Computed values

At the DD-PBE0 + transition-state theory with r²SCAN prefactors level, an O vacancy with two H inside, in amorphous InGaZnO (cation ratio In:Ga:Zn = 2:1:1) (mean over sites) (remark: a learned potential made the glass; not checked against measurements; a larger cell would probably lower r2SCAN's barrier at some sites) shows a log10(Γ/s⁻¹) of the minimum-barrier 2 H(metal) → H2 transition, q = 0, T = 100 °C of -5.3 and a log10(Γ/s⁻¹) of the minimum-barrier 2 H(metal) → H2 transition, q = 0, T = 250 °C of 0.1.

According to HSE06 + transition-state theory with r²SCAN prefactors, fluorine interstitial in a-Ga2O3 (mean over sites) (remark: a learned potential made the glass; not checked against measurements; a lower hop is often missed; one hop doesn't show how mobile it is) has a decimal logarithm of the per-second rate for F hopping to another site over the lowest barrier, charge -1, at 100 °C of -0.4, a decimal logarithm of the per-second rate for F hopping to another site over the lowest barrier, charge -1, at 250 °C of 3.4 and a decimal logarithm of the per-second rate for F hopping to another site over the lowest barrier, charge -1, at 400 °C of 5.5.

At the HSE06 + transition-state theory with r²SCAN prefactors level, two H trapped at one O vacancy in amorphous Ga–Zn–O with an Ga:Zn cation ratio of 1:5 (mean over sites) (remark: a learned potential made the glass; not checked against measurements) shows a common logarithm of the jump frequency in s⁻¹ for the lowest-barrier H migration step among metal cations, charge state 0, at 100 °C of 3.1, a common logarithm of the jump frequency in s⁻¹ for the lowest-barrier H migration step among metal cations, charge state 0, at 250 °C of 6.0 and a common logarithm of the jump frequency in s⁻¹ for the lowest-barrier H migration step among metal cations, charge state 0, at 400 °C of 7.6.

According to HISS + transition-state theory with r²SCAN prefactors, an O vacancy holding two H in amorphous InGaZnO4 of low density (4.75 g/cm³) (mean over sites) (remark: a learned potential made the glass; not checked against measurements; a larger cell would probably lower r2SCAN's barrier at some sites) has a log10(Γ/s⁻¹) of the minimum-barrier 2 H(metal) → H2 transition, q = 0, T = 100 °C of -8.5, a log10(Γ/s⁻¹) of the minimum-barrier 2 H(metal) → H2 transition, q = 0, T = 250 °C of -2.3 and a log10(Γ/s⁻¹) of the minimum-barrier 2 H(metal) → H2 transition, q = 0, T = 400 °C of 1.2.

At the DD-PBE0 + transition-state theory with r²SCAN prefactors level, an interstitial O2 molecule in amorphous In-Ga-Zn oxide (In:Ga:Zn = 1:3:2) (mean over sites beside voids) (remark: a learned potential made the glass; not checked against measurements; it may sooner change its charge at most sites; a lower hop is often missed; one hop doesn't show how mobile it is) shows a log10 of the lowest-barrier hop's rate per second, charge 0, O2 moving to another site, at 100 °C of -13.1, a log10 of the lowest-barrier hop's rate per second, charge 0, O2 moving to another site, at 250 °C of -5.8 and a log10 of the lowest-barrier hop's rate per second, charge 0, O2 moving to another site, at 400 °C of -1.8.

At the HISS + transition-state theory with r²SCAN prefactors level, Cl at an interstitial site in amorphous In-Ga-Zn oxide (In:Ga:Zn = 1:1:2 at. ratio) (mean over sites) (remark: a learned potential made the glass; not checked against measurements; a lower hop is often missed; one hop doesn't show how mobile it is) shows a decimal logarithm of the per-second rate for Cl hopping to another site over the lowest barrier, charge -1, at 100 °C of -8.7, a decimal logarithm of the per-second rate for Cl hopping to another site over the lowest barrier, charge -1, at 250 °C of -2.5 and a decimal logarithm of the per-second rate for Cl hopping to another site over the lowest barrier, charge -1, at 400 °C of 1.0.

According to HSE06 (relaxed in HSE06) + transition-state theory with r²SCAN prefactors, interstitial H in amorphous In-Sn-Zn oxide (In:Sn:Zn = 3:1:2) (mean over sites) (remark: a learned potential made the glass; not checked against measurements; in r2SCAN it would probably ionise first at some sites; a larger cell would probably lower r2SCAN's barrier at some sites) has a common logarithm of the jump frequency in s⁻¹ for the lowest-barrier H migration step among metal cations, charge state -1, at 100 °C of 2.6 and a common logarithm of the jump frequency in s⁻¹ for the lowest-barrier H migration step among metal cations, charge state -1, at 250 °C of 5.7.

At the HSE06 + transition-state theory with r²SCAN prefactors level, O at an interstitial site in amorphous In-Ga-Zn oxide (In:Ga:Zn = 1:4:1 at. ratio) (mean over sites) (remark: a learned potential made the glass; not checked against measurements; it may sooner change its charge at some sites; a lower hop is often missed; leaves out hops that are too fast for the theory, which lowers the mean) shows a lg of the lowest-barrier migration-hop rate of the surplus oxide ion in s⁻¹, charge -2, at 100 °C of 0.5, a lg of the lowest-barrier migration-hop rate of the surplus oxide ion in s⁻¹, charge -2, at 250 °C of 4.0 and a lg of the lowest-barrier migration-hop rate of the surplus oxide ion in s⁻¹, charge -2, at 400 °C of 6.0.

At the HSE06 (relaxed in HSE06) + transition-state theory with r²SCAN prefactors level, interstitial O in amorphous In-Ga-Zn oxide (In:Ga:Zn = 3:1:2) (mean over sites) (remark: a learned potential made the glass; not checked against measurements; it may sooner change its charge at some sites; a lower hop is often missed; leaves out hops that are too fast for the theory, which lowers the mean) shows a lg of the lowest-barrier migration-hop rate of the surplus oxide ion in s⁻¹, charge -2, at 100 °C of 3.5, a lg of the lowest-barrier migration-hop rate of the surplus oxide ion in s⁻¹, charge -2, at 250 °C of 6.1 and a lg of the lowest-barrier migration-hop rate of the surplus oxide ion in s⁻¹, charge -2, at 400 °C of 7.6.

At the HISS + transition-state theory with r²SCAN prefactors level, an O vacancy holding one H in amorphous In-Zn oxide (In:Zn = 2:1) (mean over sites) (remark: a learned potential made the glass; not checked against measurements; in r2SCAN it would probably ionise first at some sites) shows a common logarithm of the jump frequency in s⁻¹ for the lowest-barrier H migration step among metal cations, charge state +1, at 250 °C of 0.8.

According to DD-PBE0 + transition-state theory with r²SCAN prefactors, H at an interstitial site in amorphous In-Sn-Zn oxide (In:Sn:Zn = 1:1:1 at. ratio) (mean over sites) (remark: a learned potential made the glass; not checked against measurements; in r2SCAN it would probably ionise first at some sites; a larger cell would probably lower r2SCAN's barrier at some sites) has a common logarithm of the jump frequency in s⁻¹ for the lowest-barrier H migration step among metal cations, charge state -1, at 100 °C of 0.4, a common logarithm of the jump frequency in s⁻¹ for the lowest-barrier H migration step among metal cations, charge state -1, at 250 °C of 4.1 and a common logarithm of the jump frequency in s⁻¹ for the lowest-barrier H migration step among metal cations, charge state -1, at 400 °C of 6.2.

According to HSE06 (relaxed in HSE06) + transition-state theory with r²SCAN prefactors, a H2_i molecule in a-In-Ga-Zn-O at an In:Ga:Zn atomic ratio of 3:1:1 (mean over sites beside voids) (remark: a learned potential made the glass; not checked against measurements) has a log10 of the lowest-barrier hop's rate per second, charge 0, H2 moving to another site, at 100 °C of -1.9, a log10 of the lowest-barrier hop's rate per second, charge 0, H2 moving to another site, at 250 °C of 2.1 and a log10 of the lowest-barrier hop's rate per second, charge 0, H2 moving to another site, at 400 °C of 4.4.

At the HSE06 (relaxed in HSE06) + transition-state theory with r²SCAN prefactors level, a substitutional H on an O site in amorphous indium yttrium oxide (In/Y = 5/1) (mean over sites) (remark: a learned potential made the glass; not checked against measurements; in r2SCAN it would probably ionise first at some sites) shows a common logarithm of the jump frequency in s⁻¹ for the lowest-barrier H migration step among metal cations, charge state +1, at 100 °C of -4.5, a common logarithm of the jump frequency in s⁻¹ for the lowest-barrier H migration step among metal cations, charge state +1, at 250 °C of 0.6 and a common logarithm of the jump frequency in s⁻¹ for the lowest-barrier H migration step among metal cations, charge state +1, at 400 °C of 3.5.